With LC-ωPBE-D3(BJ)/SMD//B3LYP-D4, we obtain for Si-O hydrolysis aided by H2PO4⁻ (aqueous, SiO2 modeled as the cluster SiF3-OSi(OH)3) (3 additional explicit water molecules, 1 M etchant, associative mechanism, second alternative to the lowest pathway found) (remark: this method missed its lab check; the vibrations don't confirm a saddle) a Gibbs energy barrier at 25 °C (largest rise from the reactants or any minimum reached first) of 55.9 kJ/mol.
Calculations on an O atom (bonded to C, and to Hf of the surface; one of 2 alike) of intact adsorbed CO2 on clean monoclinic HfO2(-111) surface (adsorbed at an areal density of 0.76/nm²) with r²SCAN ΔSCF on r²SCAN+rVV10 geometries (remark: not checked against measurements) yield a core-level O 1s binding-energy shift (relative to O bonded to C in gaseous CO2) of -4.72 eV, an initial-state part of the O 1s shift (relative to O bonded to C in gaseous CO2) of -2.04 eV and a final-state (screening) part of the O 1s shift (relative to O bonded to C in gaseous CO2) of -2.68 eV.